Within r2SCAN+rVV10, Ga2ZrSe4 [R3m] is found to have a magnetic moment of 0.0 μB per atom.
Within r2SCAN meta-GGA, RhH2 [P6_3mc] is found to have a theoretical band gap of 0.0 eV.